## InAlP2 (P-4m2) with Cd on 6.25% of the In sites (6.8×10²⁰ cm⁻³), ordered alloy, periodic array of neutral dopants, at the undoped r2SCAN lattice, no spin-orbit coupling
HSE06 on r²SCAN geometries results
remark: not checked against measurements
EC at 0.21 of ΓZ minus E_CBM (undoped host): 0.135 eV
Δ(E_valley − E_CBM) on doping for the conduction valley at fraction 0.21 from Γ toward Z: 0.001 eV
R electron valley energy relative to the conduction band bottom in the undoped host: 0.323 eV
change in the R-point conduction valley energy measured from the band edge due to doping: 0.007 eV

## an O vacancy near the interface of SiO2 on the polar faces of 4H-SiC (model 3), 2.7 Å into the amorphous SiO2 from interface 1, the Si face, (0001), of 4H-SiC against SiO2, at a site bonded to 2 Si
HSE06 results
remark: one site in one model
net spin moment, q = +1: 1 μ_B
R_min(Si-Si) across the vacancy (charge +1): 3.79 angstrom
largest local magnetic moment by Hirshfeld analysis, on Si, charge state +1: 0.69 μ_B

## amorphous HfO2 layer between (001)-oriented TiN electrodes, N on O's site (2.4 Å into the amorphous HfO2 from the electrode's outer plane; nearest its centre are N at 0.0 Å, Hf at 2.0 Å and Hf at 2.0 Å) in a stack
PBEsol on r²SCAN geometries results
remark: atoms' shifts narrowly missed their lab check; one small model of the interface; the stack has a lower, rebuilt form; includes a wider rearrangement of the stack
defect-induced initial-state ΔEB(O 1s) for one atom at a distance of 3.2 Å from the defect center: 0.04 eV
defect-induced initial-state ΔEB(N 1s) for one atom at a distance of 3.3 Å from the defect center: 0.02 eV
defect-induced initial-state ΔEB(O 1s) for one atom at a distance of 3.4 Å from the defect center: 0.48 eV

## In-Ga-Zn oxide (amorphous, 5:1:6 metal atomic ratio), O atom (bonded to 3 In and 1 Ga at 1.89 to 2.26 Å), defect-free, quenched sample 7
LAK on r²SCAN geometries results
remark: such values missed their lab check; a learned potential made the glass
C_Q(¹⁷O): -1.66 MHz

## Na adatom on single-layer 1T-HfS2
GGA-PBEsol results
remark: the same calculation in r2SCAN+rVV10 missed its lab check on barriers
lowest-barrier direction's hop activation energy: 0.130 eV

## amorphous In2O3 (a-In2O3), O atom (bonded to 3 In; 3.19 Å from the defect) at interstitial H (charge -1; as H on metal; nearest metals In at 1.7 Å, In at 3.1 Å, In at 3.1 Å, In at 3.2 Å and In at 3.5 Å)
r²SCAN results
remark: not checked against measurements; a learned potential made the glass; usually not the lowest form at this charge; includes a lasting rearrangement of the glass; without the cell's charged background, about 0.2 eV higher per unit of positive charge; with the core hole its sign may differ
O 1s binding energy shift without final-state effects, relative to the O average in the defect-free film: -0.27 eV
initial-state contribution to the O 1s binding energy shift, referenced to the same atom with no defect present: -0.03 eV

## α-cristobalite SiO2(101) with 4.9 single silanols per nm², loss peak (mostly the bend of OH bonded to Hf and Si) in the infrared difference spectrum (after less before, reacting groups only, field normal to the surface, 20 cm-1 line width) of the step O-HfCl3* + H2O2 → O-HfCl2(OOH)* + HCl (earlier: HfCl4 binds at O-H and loses Cl as HCl), 1.6 nm² cell
r²SCAN+rVV10 results
remark: such values missed their lab check in r2SCAN+rVV10; the product may have lower forms
harmonic normal-mode frequency: 1136 1/cm

## hexagonal 4H-SiC(11-20), initially bare, with Cl adsorbed at 11.2 per nm², 1.07 nm² cell
r²SCAN+rVV10 results
remark: a rebuilt layer, which a real surface needn't reach
number of broken back bonds per cell: 11

## near-interface O vacancy with 2 N substituted for 2 O beside it, for amorphous HfO2 on amorphous SiO2, 1.2 Å into the amorphous HfO2 from interface 1
r²SCAN results
remark: one site in one model; a metastable level in HSE06; involves a charge at which two N have bonded as N2 or its anion; the defect moves or rebonds away from this site; a nearby site is lower; a lower state of another sort isn't counted; includes a wider rearrangement of the stack; an unsure charge correction; the same calculation in HSE06 missed its lab check
Et − Ev (+5/+4), a-HfO2: 1.87 eV

## monoclinic ZrO2 (space group P21/c), Hf on Zr's site next to interstitial H, charge -1, atom: Hf with 7 O at 2.05 to 2.24 Å, part of the defect
r²SCAN results
QTAIM atomic charge of Hf in the ground state: 2.64 e

## the reaction 2 Zn(C2H5)2(g) + WO2Cl2(g) → W(s) + 2 Zn(C2H5)Cl(g) + C2H4(g) + 2 CO(g) + 3 H2(g)
rev-vdW-DF2 results
remark: this method missed its lab check, putting depositions too far uphill
ZPE-uncorrected reaction energy (electronic energies only): 3.66 eV
free energy of reaction, ΔGr, at 200 °C and a partial pressure of 1 bar for each gas: -0.18 eV
free energy of reaction, ΔGr, at 300 °C and a partial pressure of 1 bar for each gas: -0.84 eV
free energy of reaction, ΔGr, at 400 °C and a partial pressure of 1 bar for each gas: -1.50 eV

## gas-phase ligand exchange between Co(CH2CHCH2)(CO)3 and SiH2I2 to form CoI(CO)3 and SiH2ICH2CHCH2
PBE0-D3(BJ)//ωB97X-D3(BJ) results
remark: not checked against measurements
enthalpy of reaction at 298 K: -22.4 kJ/mol

## pristine Ir(111), ordered monolayer of the thiol C11H24S (R-SH → RS* + ½ H2, R = undecyl)
r²SCAN+rVV10 on rev-vdW-DF2 geometries results
remark: not checked against measurements; a thicker slab probably binds a little more strongly; a small difference, which magnifies errors
energy change per molecule added on taking the packing density from 3.93 to 4.49 per nm² (negative if energy is released): -2.1 eV
energy change per molecule added on taking the packing density from 4.49 to 5.24 per nm² (negative if energy is released): -1.4 eV

## gas-phase ligand exchange between Pt(CH2CHCH2)2 and AlH3 to form PtH(CH2CHCH2) and AlH2(CH2CHCH2)
r²SCAN-D4//ωB97X-D3(BJ) results
remark: not checked against measurements
enthalpy of reaction at 298 K: 74.7 kJ/mol

## NiSi2 (space group Fm-3m), oxygen hopping between interstitial positions
r²SCAN + harmonic transition-state theory results
remark: not checked against measurements
base-10 logarithm of the diffusivity D (m²/s) at 100 °C: -19.3
base-10 logarithm of the diffusivity D (m²/s) at 400 °C: -13.7
base-10 logarithm of the diffusivity D (m²/s) at 800 °C: -11.0
activation energy for diffusion from the Arrhenius slope at 400 °C: 0.95 eV
log10 D0 (D0 in m²/s, T = 400 °C): -6.6

## In-Ga-Zn oxide (amorphous, 10:1:1 metal atomic ratio), In atom (neighbours O at 2.09, 2.11, 2.19, 2.25, 2.26 and 2.37 Å; nearest metal Zn at 3.05 Å; 3.0 Å from the defect) at interstitial H (charge +1; as a hydroxyl; nearest metals Zn at 2.5 Å, In at 2.8 Å, In at 2.9 Å, In at 2.9 Å and In at 3.0 Å)
r²SCAN ΔSCF results
remark: not checked against measurements; a learned potential made the glass; without the cell's charged background, about 0.2 eV higher per unit of positive charge
In 3d binding energy relative to the average for indium in the defect-free film: -0.04 eV

## amorphous In-Ga mixed oxide with a molar In-to-Ga ratio of 2:1, O atom (bonded to 3 In and 1 Ga; 3.44 Å from the defect) at interstitial H (charge -1; as a hydroxyl; nearest metals In at 2.6 Å, In at 2.6 Å, In at 2.8 Å, In at 2.9 Å and In at 3.3 Å)
LAK on r²SCAN geometries results
remark: such values missed their lab check; a learned potential made the glass; metals trap two of the electrons, and in HSE06 such forms are almost never as stable as charge +1
C_Q(¹⁷O): 2.73 MHz

## fluorinated hexagonal wurtzite (P6_3mc) ZnO(10-10) with 11.9 F/nm², ligand transfer F* + Htfac → tfac* + HF (tfac = trifluoroacetylacetonate), which hands tfac to a top Zn atom (originally bonded to 4 F and 1 O), 1.34 nm² cell
transition-state theory on HSE06-D3(BJ)//r²SCAN+rVV10 results
remark: r2SCAN+rVV10 missed its lab check on barriers; a higher saddle may lie on the way; the barrier may be largely the molecule's release from another site; the surface is metastable, as it has a lower form
log10 of the unimolecular rate constant in s⁻¹ at 150 °C, adsorbed state to transition state: 7.0
log10 of the unimolecular rate constant in s⁻¹ at 250 °C, adsorbed state to transition state: 7.9
log10 of the unimolecular rate constant in s⁻¹ at 350 °C, adsorbed state to transition state: 8.6

## dissociation of adsorbed (CH3)2NNH2 to adsorbed CH3N(CH2)NH2 and H on Rh(111) with 1.9 preadsorbed acetylacetonate ligands per nm², 1.57 nm² cell, acac: acetylacetonate
harmonic transition-state theory on rev-vdW-DF2 results
remark: this method missed its lab check on clean surfaces' barriers; the barrier may be too high, as the path starts above the reactants' lowest state; may be too fast, as any rise to the separated fragments isn't counted
log10 of the forward rate constant in s⁻¹ at 200 °C: 6.4
log10 of the forward rate constant in s⁻¹ at 300 °C: 7.6
log10 of the forward rate constant in s⁻¹ at 400 °C: 8.5

## amorphous In-Zn oxide (In:Zn = 1:5), O atom (bonded to 2 In and 2 Zn; 3.13 Å from the defect) at an O vacancy holding one H (charge +1; as H on metal; the missing O was bonded to 2 In and 1 Zn; nearest metals Zn at 2.0 Å, In at 2.1 Å, In at 2.5 Å, Zn at 2.8 Å and Zn at 3.2 Å)
HSE06 on r²SCAN geometries results
remark: such values missed their lab check; a learned potential made the glass
C_Q(¹⁷O): 4.77 MHz

## pristine Mo(110), intact adsorbed SiMeCl3, coverage 0.89 per nm²
r²SCAN on r²SCAN+rVV10 geometries results
remark: at best metastable, as a reacted form is lower
Φ (with adsorbate): 3.84 eV

## AlTi2N (space group P63/mmc), boron hopping between interstitial positions
PBEsol on rescaled r²SCAN geometries results
remark: not checked against measurements
migration barrier for 3D diffusion without ZPE correction: 4.63 eV
ZPE-corrected 3D migration barrier (ZPE from r2SCAN): 4.66 eV

## In-Ga-Zn oxide (amorphous, 1:1:4 metal atomic ratio), O atom (neighbours Ga at 1.84 Å (which has 4 O), Zn at 1.95 Å (4 O), Zn at 1.98 Å (5 O), Zn at 2.29 Å (4 O); 3.01 Å from the defect) at interstitial H (charge -1; as H on metal; nearest metals Zn at 1.6 Å, Zn at 1.7 Å, In at 2.9 Å, In at 2.9 Å and Zn at 3.0 Å)
LAK ΔSCF on r²SCAN geometries results
remark: not checked against measurements; a learned potential made the glass; usually not the lowest form at this charge; without the cell's charged background, about 0.2 eV higher per unit of positive charge
O 1s binding energy relative to the average for oxygen in the defect-free film: 0.28 eV

## hydroxylated rutile SnO2(110) with 4.7 terminal and 4.7 bridging OH groups per nm², reaction O-H* + O-Sn(tBu)(NMe2)2* → (O)2Sn(tBu)(NMe2)* + HNMe2 (later ligand exchange; following O-H* + Sn(tBu)(NMe2)3 → O-Sn(tBu)(NMe2)2* + HNMe2; the grafted Sn is bonded to one O of the surface), 1.29 nm² cell
r²SCAN+rVV10 results
remark: sensitive to the slab's thickness
bond distance of the new Sn-O bond in the product state: 2.06 angstrom